Simulation summary

silicon carbodiimide nitride (Si2CN4) [Aea2], Ti_i defect by HSE (remark: a lower state may be missing; less sure for a partly filled d or f shell; the host's gap may be too narrow; this method missed its lab check) → (3+/2+) defect level above the top of the valence band 0.59 eV, (3+/2+) defect level below the bottom of the conduction band 5.19 eV, (2+/1+) defect level above the top of the valence band 2.23 eV, (2+/1+) defect level below the bottom of the conduction band 3.55 eV, (1+/0) defect level above the top of the valence band 2.85 eV, (1+/0) defect level below the bottom of the conduction band 2.93 eV
solid La(ptac)3(bipy), molecular crystal, space group P-1, Z = 2 in the primitive cell, hypothetical structure based on the Ce analogue by r²SCAN+rVV10//rev-vdW-DF2 (remark: the same calculation in rev-vdW-DF2 missed its lab check on differences between like compounds) → sublimation energy at 0 K without ZPE 229.4 kJ mol⁻¹, ΔH_subl at 298 K (est., static energy less 2RT) 224.5 kJ mol⁻¹
amorphous In-Ga-Zn-O (In:Ga:Zn = 1:3:6), Ga atom (with a share of the trapped electrons; neighbours O at 1.85, 1.86 and 1.93 Å; nearest metal Ga at 2.37 Å; 2.02 Å from the defect) at an O vacancy (charge 0; the missing O was bonded to 2 Ga and 1 Zn; nearest metals Ga at 1.0 Å, Ga at 2.0 Å, Zn at 2.4 Å, Zn at 3.1 Å and Zn at 3.6 Å) by HSE06 on r²SCAN geometries (remark: such values missed their lab check; a learned potential made the glass) → ⁷¹Ga C_Q -22.5 MHz, quadrupolar asymmetry parameter η_Q 0.85
elementary step SiH2I* → SiH2* + I* on the Si-terminated ZrSi2(021) surface, axes c < a < b by harmonic transition-state theory on optB88-vdW//rev-vdW-DF2 (remark: the same calculation in rev-vdW-DF2 missed its lab check on barriers) → log₁₀(k_−1/s⁻¹), reverse step, per site with θ = 1 for each reacting adsorbate, T = 300 °C 5.2
Ni-decorated Σ3(112)/[1-10] STGB in fcc-Al, at interstitial sites, 2.56 atoms nm⁻² of solute by PBEsol + Landauer transport (remark: the same calculation in r2SCAN missed its lab check on pure metals' clean boundaries; the solute changed the boundary's structure; may not be converged) → Δγ_GB (specific resistance change from the clean GB) 0.127 fΩ m², RA 0.423 fΩ m², mean electron reflection probability 38.7 %, Landauer conductance per unit area 0.9159 ×10¹⁵ S/m²
polar orthorhombic (Pca21) Hf0.5Zr0.5O2 with Li on 6.25% of the cation sites and compensating vacancies on 4.69% of the O sites, stress-free, one quasi-random Hf15Zr15Li2O61 cell by r²SCAN+rVV10 (remark: not checked against measurements; the polar phase is strongly distorted) → B_H 181 GPa, shear modulus (Voigt–Reuss–Hill average) 82 GPa
cubic SrTiO3 (Pm-3m) with a 1.23% F fraction on the O sublattice (6.2×10²⁰ cm⁻³), periodic neutral impurities, r2SCAN lattice of the undoped host, spin-orbit coupling neglected by LAK on r²SCAN geometries (remark: not checked against measurements; forms that distort the whole host were lower) → height of the Fermi level above the conduction band bottom in the undoped crystal with the same free-electron density and a uniform neutralising background 0.109 eV
H adatom on Si-terminated tetragonal WSi2(112) at an initial Cl coverage of 8.0 nm⁻², simulation cell of 1.24 nm² in the surface plane by rev-vdW-DF2 (remark: this method missed its lab check on clean surfaces; the surface itself rearranges; the layer rearranges into a lower form than its reference; may include a further rebuilding of the surface) → reaction energy of formation from gaseous H2 0.11 eV, change in adsorbate binding energy from the clean surface (positive = weakened, negative = strengthened) 0.69 eV
wurtzite GaN [P63mc], Fe on Ga's site next to interstitial Be, charge 0, Cs symmetry by HSE06 at r²SCAN's lattice → average Be–N bond length over 2 bonds to the defect Be 1.612 Å
zinc-blende SiGe [F-43m], Cd on Si's site, an ordered alloy, charge 0, spin 1, about C3v symmetry, nucleus: Ge with 3 Si at 2.36 to 2.38 Å and 1 Cd at 2.60 Å, with the most spin, mean of 3 alike by DD-PBE0 on HSE06 geometries (remark: the ground state is unsure; probably depends on the cell's size; the isotropic part lacks core polarization) → ⁷³Ge Fermi contact hyperfine interaction -8.19 MHz, ⁷³Ge anisotropic hf coupling A_aniso (A∥ = A_iso + 2A_aniso) -5.23 MHz
α-cristobalite SiO2(101) with 4.9 single silanols per nm², band of the O-H stretch of weakly hydrogen-bonded OH bonded to Si (2 modes per cell) at the reacting site after the step O-H* + HfCl4 → O-HfCl3* + HCl, 1.6 nm² cell by r²SCAN+rVV10 (remark: such values missed their lab check in r2SCAN+rVV10; the product may have lower forms) → intensity-weighted harmonic frequency ΣI_iω_i/ΣI_i 3780 cm⁻¹, harmonic wavenumber after deuteration (H → D) 2754 cm⁻¹
amorphous In2O3, In atom (bonded to 6 O; 3.95 Å from the defect) at an O vacancy holding one H (charge +1; as H on metal; the missing O was bonded to 4 In; nearest metals In at 2.1 Å, In at 2.1 Å, In at 2.4 Å, In at 2.5 Å and In at 3.5 Å) by LAK on r²SCAN geometries (remark: such values missed their lab check, which had only other elements; a learned potential made the glass) → nuclear quadrupole interaction constant C_Q(¹¹⁵In) -95 MHz
monoclinic hafnium oxide [P2_1/c], S_O-S_O associate, charge +2, on the O site with 3 Hf at 2.04 to 2.14 Å, atom: S with 1 S at 2.07 Å and 5 Hf at 2.42 to 3.32 Å, part of the defect by PBEsol ΔSCF on r²SCAN geometries (remark: such values missed their lab check, which had only other elements) → S 2p BE shift referenced to the sulfur-on-oxygen defect with charge 0 2.30 eV
aluminum-doped Hf0.5Zr0.5O2 in the polar Pca2_1 phase, Al on 6.25% of cation sites with compensating V_O on 1.56% of O sites, film orientation (001), biaxial strain +1%, one Hf15Zr15Al2O63 SQS, switching path: uniform, via tetragonal by r²SCAN (remark: not checked against measurements; the tetragonal structure is distorted) → ΔE_sw (switching barrier) 35.9 meV per formula unit, reaction energy of polarization switching, E_final − E_initial, without dopant rearrangement 32.4 meV per formula unit, half the switched polarization along c 36.7 μC cm⁻²
amorphous In-Zn-O with In:Zn = 5:1, In atom (bonded to 6 O at 2.14 to 2.46 Å), pristine structure from quench run 4 by r²SCAN with semicore states (remark: such values missed their lab check, which had only other elements; a learned potential made the glass) → nuclear quadrupole interaction constant C_Q(¹¹⁵In) -80 MHz
La2Si2O7 in non-crystalline form, reaction La-O + HCl → La-Cl + H-O of one molecule with one La-O bond, one bond selected for low product energy, r = 2.16 Å, CN(attacked La) = 6 O, CN(leaving O) = 3 La, angles to the bond at the leaving atom 127° and 138° by PBE0-D3(BJ) on r²SCAN+rVV10 geometries (remark: the same calculation in r2SCAN+rVV10 missed its lab check on reaction energies; a learned potential made the glass; other bonds change too; the search is unsure in glasses with a metal; the molecule falls apart with no barrier; the attacked bond doesn't fully break) → ΔE_r with respect to the isolated gas molecule and the empty glass host (exothermic if < 0) -1.93 eV
Mo at the coincidence interface of Ir(111) with bcc Ta(110), one solute atom per 0.77 nm², matched at 6:5 surface cells, rotated by 19.5°, Ta strained by 0.8% and -1.3% by r²SCAN (remark: not checked against measurements; an idealized interface, with no sites tried inside the Ta; the conductor would break within itself first) → solute segregation energy to the free Ir fracture surface relative to a substitutional site in bulk Ir (negative if bound) -0.36 eV
amorphous In-Ga-Zn-O (In:Ga:Zn = 3:1:1), In atom (with a share of the trapped electrons; neighbours O at 2.05, 2.14, 2.26 and 2.26 Å; nearest metal In at 3.01 Å; 1.89 Å from the defect) at an O vacancy (charge 0; the missing O was bonded to 3 In; nearest metals In at 1.7 Å, In at 1.9 Å, In at 2.0 Å, In at 3.6 Å and Zn at 3.7 Å) by LAK ΔSCF on r²SCAN geometries (remark: not checked against measurements; a learned potential made the glass) → In 3d core-level shift (CLS) from the mean In binding energy in the pristine film -0.07 eV
Co(CH2CHCH2)(CO)3(ad) → Co(CH2CHCH)(CO)3(ad) + H(ad) on Co/Si-terminated CoSi(100) precovered with CO at 3.8 × 10¹⁴ cm⁻², simulation cell of 1.56 nm² in the surface plane by r²SCAN+rVV10//rev-vdW-DF2 (remark: the same calculation in rev-vdW-DF2 missed its lab check on clean surfaces' barriers; the clean surface was searched harder than the layer; the slab's lower magnetic state isn't used; the clean surface's value is doubtful; the clean surface's cell may differ in width; it binds differently on the clean surface) → difference in gas-referenced transition-state energy between the covered and clean surfaces (covered − clean) 0.36 eV
gaseous HfCl3I, name: trichloroiodohafnium by G0W0@ωB97X-D3(BJ)//ωB97X-D3(BJ) (remark: not checked against measurements) → BE of occupied level 7 (levels counted from the highest, degeneracies grouped) 14.2 eV, BE of occupied level 8 (levels counted from the highest, degeneracies grouped) 21.3 eV, BE of occupied level 9 (levels counted from the highest, degeneracies grouped) 25.0 eV
Ba:ZrO2 in the antipolar Pbca phase, 6.25 cation% Ba, with compensating V_O on 3.12% of O sites, lattice-matched to the polar phase's (001) plane under -2% biaxial strain, own minimum-energy orientation, cation disorder from a single Zr30Ba2O62 SQS by r²SCAN (remark: not checked against measurements) → pseudocubic short-axis length 4.971 Å, intermediate pseudo-cubic cell parameter 5.224 Å, length of the longest pseudocubic cell edge 5.330 Å
decomposition of adsorbed Al(Me-amd)Cl to adsorbed AlCl and adsorbed Me-amd on RuAl(110) terminated by both Al and Ru, Me-amd: N,N'-dimethylacetamidinate by optB88-vdW//rev-vdW-DF2 (remark: the same calculation in rev-vdW-DF2 missed its lab check) → forward activation barrier from the adsorbed reactant 0.20 eV
Cu [Fm-3m], Y migration by the vacancy mechanism, on Cu's site, paired with a vacancy of Cu by optB86b-vdW on r²SCAN geometries (remark: not checked against measurements) → migration barrier in all three dimensions 0.77 eV, solute–vacancy binding enthalpy at 0 K (positive when the pair is bound) 0.65 eV
amorphous In-Zn-O with In:Zn = 1:2, Zn atom (with a share of the trapped electrons; neighbours O at 1.96, 1.99 and 2.02 Å; nearest metal Zn at 2.49 Å; 4.01 Å from the defect) at interstitial H (charge -1; as a hydroxyl; nearest metals Zn at 2.5 Å, Zn at 2.6 Å, Zn at 2.6 Å, In at 2.7 Å and In at 2.7 Å) by HSE06 on r²SCAN geometries (remark: such values missed their lab check; a learned potential made the glass; it may ionize in a larger cell; metals trap two of the electrons, and in HSE06 such forms are almost never as stable as charge +1; includes a lasting rearrangement of the glass) → nuclear quadrupole coupling constant C_Q of ⁶⁷Zn -14.2 MHz, quadrupolar asymmetry parameter η_Q 0.70
O vacancy with 2 N in place of 2 O beside it near the interface of Al2SiO5 on GaN(0001), 0.8 Å into amorphous Al2SiO5 from interface 1 (Ga face, (0001), of GaN) by HSE (remark: one site in one model; a metastable level; involves a charge at which two N have bonded as N2 or its anion; the defect moves or rebonds away from this site; includes a wider rearrangement of the stack; an unsure charge correction; its depth differs with its charge; this method missed its lab check) → (+2/+1) charge transition level above the VBM of GaN 2.22 eV
Ru(10-10) with 1.1×10¹⁴ cm⁻² F adsorbed on the terrace, etch step *RuO + *F → RuOF(g) (the Ru is an adatom, and takes F from the terrace), lateral cell area of 0.92 nm² by RPBE//r²SCAN+rVV10 (remark: not checked against measurements; its electronic state is in doubt; r2SCAN+rVV10's magnetism here may be an artefact) → ΔE_rxn with the product adsorbed in its lowest-energy form found -0.32 eV
Si(100)-(2×1), with one H on each dimer atom, gain peak (mostly the antisymmetric B-H stretch of BH2 bonded to B) in the infrared difference spectrum (after less before, reacting groups only, field normal to the surface, 20 cm-1 line width) of the step Si-H* + B2H6 → Si-B2H5* + H2, 1.2 nm² cell by r²SCAN+rVV10 (remark: the product may have lower forms) → ν̃_harm 2674 cm⁻¹
transition state of the gas-phase protolysis MoCp2Cl2 + CH3OH → Mo(CH3O)Cp2Cl + HCl, singlet pathway by ωB97X-D3(BJ) → forming H–Cl bond length 1.97 Å, BO_Mayer(H–Cl) of the forming bond 0.18
InGaZnO4 quenched into the amorphous state at 270 K ps⁻¹, Ga atom (bonded to 4 O; 3.14 Å from the defect) at an O vacancy with one H 2.3 Å away (charge -1; as H on metal; the missing O was bonded to 2 In and 2 Zn; the metals nearest to the vacant site are Zn at 1.6 Å, In at 1.8 Å, Zn at 1.9 Å, In at 2.3 Å and Ga at 3.4 Å) by LAK on r²SCAN geometries (remark: such values missed their lab check; a learned potential made the glass; it may ionize in a larger cell; metals trap two of the electrons, and in HSE06 such forms are almost never as stable as charge +1) → ⁷¹Ga C_Q 20.3 MHz
amorphous In-Ga-O with In:Ga = 2:1, Ga atom (with a share of the trapped electrons; neighbours O at 1.86, 1.90, 2.04 and 2.17 Å; nearest metal In at 2.71 Å; 1.86 Å from the defect) at an O vacancy with one H 2.8 Å away (charge -1; as H on metal; the missing O was bonded to 2 In and 2 Ga; the metals nearest to the vacant site are In at 1.8 Å, Ga at 1.9 Å, In at 2.2 Å, Ga at 2.5 Å and Ga at 3.6 Å) by r²SCAN (remark: not checked against measurements; a learned potential made the glass; metals trap two of the electrons, and in HSE06 such forms are almost never as stable as charge +1; includes a lasting rearrangement of the glass; without the cell's charged background, about 0.2 eV higher per unit of positive charge; with the core hole its sign may differ) → initial-state Ga 1s core-level shift (CLS) from the mean Ga binding energy in the defect-free film 0.07 eV, initial-state chemical shift of the Ga 1s XPS binding energy from the same atom's defect-free value 0.27 eV
reaction CuH* → Cu* + H* on Al/Cu-terminated θ-CuAl2(101) by RPBE//rev-vdW-DF2 (remark: this method puts whole depositions too far uphill) → ΔE of reaction with adsorbates at infinite separation -0.19 eV
Al(C2H5)2* dissociating to Al(C2H5)* + C2H5* on Al/Cu-terminated η2 CuAl(001) in the b < c < a axis convention by rev-vdW-DF2 (remark: this method puts whole depositions too far uphill) → ΔE of reaction with adsorbates at infinite separation -0.25 eV